- orthorhombic Ta₂NbWIr (Fmm2): PBEsol+DMFT highest long-lived on-site d-electron moment in the paramagnetic (PM) phase 0.000 μ_B, largest instantaneous d-shell moment m_inst 1.705 μ_B, effective mass enhancement 1.014
- Rh3Co4 (R3m): PBEsol+DMFT highest long-lived on-site d-electron moment in the paramagnetic (PM) phase 0.951 μ_B, largest instantaneous d-shell moment m_inst 1.704 μ_B
- tetragonal calcium nickel nitride (P4₂/mmc): PBEsol+DMFT highest long-lived on-site d-electron moment in the paramagnetic (PM) phase 0.187 μ_B, largest instantaneous d-shell moment m_inst 1.030 μ_B
- cubic ZrTaCo₄ (F-43m), Zr-site Hf (Hf_Zr), 1 in every 4 substituted: PBEsol+DMFT highest long-lived on-site d-electron moment in the paramagnetic (PM) phase 0.289 μ_B, largest instantaneous d-shell moment m_inst 1.499 μ_B
- tetragonal Co₅CuGa₄ (P4/mmm), (110)-oriented surface, 4.0 Å thin film: PBEsol+DMFT highest long-lived on-site d-electron moment in the paramagnetic (PM) phase 1.061 μ_B, largest instantaneous d-shell moment m_inst 1.640 μ_B, effective mass enhancement 2.651
- orthorhombic iron(II) sulphate (Pmn2₁), neutral O monovacancy (V_O) (site 1 of 3), 24-atom supercell: PBEsol+DMFT (remark: not the ground state) highest long-lived on-site d-electron moment in the paramagnetic (PM) phase 3.886 μ_B, largest instantaneous d-shell moment m_inst 3.901 μ_B
- tetragonal BaFeP (P4/nmm): PBEsol+DMFT highest long-lived on-site d-electron moment in the paramagnetic (PM) phase 0.269 μ_B, largest instantaneous d-shell moment m_inst 1.698 μ_B, effective mass enhancement 1.237
- tetragonal CaMnRuGe₂ (I-4m2), Ca-site Zr (Zr_Ca), 1 in every 5 substituted: PBEsol+DMFT highest long-lived on-site d-electron moment in the paramagnetic (PM) phase 3.034 μ_B, largest instantaneous d-shell moment m_inst 3.293 μ_B
- YFeF6, Co substituting for Fe in a sheet, 25% Co: PBEsol+DMFT highest long-lived on-site d-electron moment in the paramagnetic (PM) phase 4.807 μ_B, largest instantaneous d-shell moment m_inst 4.825 μ_B
- orthorhombic nickel(II) metavanadate (Amm2): PBEsol+DMFT highest long-lived on-site d-electron moment in the paramagnetic (PM) phase 1.854 μ_B, largest instantaneous d-shell moment m_inst 1.901 μ_B
- Ag2V2TiS6 (C2/m), (110) surface, 9.5 Å film: PBEsol+DMFT highest long-lived on-site d-electron moment in the paramagnetic (PM) phase 0.645 μ_B, largest instantaneous d-shell moment m_inst 1.879 μ_B, effective mass enhancement 1.516
- monoclinic Mg₂VI₆ (C2/m): PBEsol+DMFT highest long-lived on-site d-electron moment in the paramagnetic (PM) phase 3.020 μ_B, largest instantaneous d-shell moment m_inst 3.109 μ_B
- hexagonal tricobalt nitride: PBEsol+DMFT highest long-lived on-site d-electron moment in the paramagnetic (PM) phase 0.517 μ_B, largest instantaneous d-shell moment m_inst 1.554 μ_B
- trigonal Ru₄IrCo₅ (P3m1), Co-site Cu (Cu_Co) (site 1 of 5), 20% Cu-doped: PBEsol+DMFT highest long-lived on-site d-electron moment in the paramagnetic (PM) phase 0.873 μ_B, largest instantaneous d-shell moment m_inst 1.660 μ_B
- tetragonal NiIn₂Te₄ (I-4): PBEsol+DMFT highest long-lived on-site d-electron moment in the paramagnetic (PM) phase 0.485 μ_B, largest instantaneous d-shell moment m_inst 1.049 μ_B
- Cu3Au-type CrPt₃, Cr-site Au (Au_Cr), 25% Au-doped: PBEsol+DMFT highest long-lived on-site d-electron moment in the paramagnetic (PM) phase 3.246 μ_B, largest instantaneous d-shell moment m_inst 3.557 μ_B
- tetragonal Ti₃Pd₂ (P4/mmm), (110)-oriented surface, 4.0 Å thin film: PBEsol+DMFT highest long-lived on-site d-electron moment in the paramagnetic (PM) phase 0.766 μ_B, largest instantaneous d-shell moment m_inst 1.789 μ_B, effective mass enhancement 1.599
- W8Ru6CoNi (Cmmm): PBEsol+DMFT highest long-lived on-site d-electron moment in the paramagnetic (PM) phase 0.197 μ_B, largest instantaneous d-shell moment m_inst 1.538 μ_B, effective mass enhancement 1.131
- hexagonal TiBiSe₂ (P-6m2), (11-20)-oriented surface, 7.0 Å thin film: PBEsol+DMFT highest long-lived on-site d-electron moment in the paramagnetic (PM) phase 0.323 μ_B, largest instantaneous d-shell moment m_inst 1.570 μ_B, effective mass enhancement 1.246
- MnCo2Ge (Fm-3m), Ta substituting for Ge, 25% Ta: PBEsol+DMFT highest long-lived on-site d-electron moment in the paramagnetic (PM) phase 3.546 μ_B, largest instantaneous d-shell moment m_inst 3.690 μ_B
- tetragonal LaMnSiN (P4/nmm), Mn-site vanadium, 1 in every 8 substituted: PBEsol+DMFT highest long-lived on-site d-electron moment in the paramagnetic (PM) phase 2.745 μ_B, largest instantaneous d-shell moment m_inst 3.091 μ_B
- orthorhombic Sc₂Mn₂PbSi (Imma): PBEsol+DMFT highest long-lived on-site d-electron moment in the paramagnetic (PM) phase 3.414 μ_B, largest instantaneous d-shell moment m_inst 3.592 μ_B
- RhZnSb (F-43m), (110) surface, 4.3 Å film: PBEsol+DMFT highest long-lived on-site d-electron moment in the paramagnetic (PM) phase 0.045 μ_B, largest instantaneous d-shell moment m_inst 1.077 μ_B, effective mass enhancement 1.061
- rhombohedral LiLa₂FeO₆ (R-3), Li-site vanadium, 1 in every 4 substituted: PBEsol+DMFT (remark: not the ground state) highest long-lived on-site d-electron moment in the paramagnetic (PM) phase 3.723 μ_B, largest instantaneous d-shell moment m_inst 3.857 μ_B
- orthorhombic Zn₂VO₄ (Imma), Zn-site Li (Li_Zn) (4-fold site), 1 in every 8 substituted: PBEsol+DMFT highest long-lived on-site d-electron moment in the paramagnetic (PM) phase 0.958 μ_B, largest instantaneous d-shell moment m_inst 1.592 μ_B
- monoclinic lithium cobalt(II) phosphate (C2/c), neutral O monovacancy (V_O) (3-fold site), 42-atom supercell: PBEsol+DMFT highest long-lived on-site d-electron moment in the paramagnetic (PM) phase 2.892 μ_B, largest instantaneous d-shell moment m_inst 2.912 μ_B
- tetragonal Li₂Cu₂TiS₄ (I-42m): PBEsol+DMFT highest long-lived on-site d-electron moment in the paramagnetic (PM) phase 0.000 μ_B, largest instantaneous d-shell moment m_inst 1.516 μ_B
- BaV3O8 (P21/m), Ga substituting for V (site 3 of 3), 1 in 12: PBEsol+DMFT highest long-lived on-site d-electron moment in the paramagnetic (PM) phase 0.926 μ_B, largest instantaneous d-shell moment m_inst 1.609 μ_B
- Fe3Ir (Fm-3m): PBEsol+DMFT highest long-lived on-site d-electron moment in the paramagnetic (PM) phase 2.436 μ_B, largest instantaneous d-shell moment m_inst 2.708 μ_B
- orthorhombic IrNi₆Cu₅ (Immm): PBEsol+DMFT highest long-lived on-site d-electron moment in the paramagnetic (PM) phase 0.238 μ_B, largest instantaneous d-shell moment m_inst 1.018 μ_B, effective mass enhancement 1.737
- MnSn4Te5 (I4): PBEsol+DMFT (remark: not the ground state) highest long-lived on-site d-electron moment in the paramagnetic (PM) phase 4.820 μ_B, largest instantaneous d-shell moment m_inst 4.840 μ_B
- orthorhombic Fe₅Co₆Si (Immm): PBEsol+DMFT highest long-lived on-site d-electron moment in the paramagnetic (PM) phase 2.393 μ_B, largest instantaneous d-shell moment m_inst 2.656 μ_B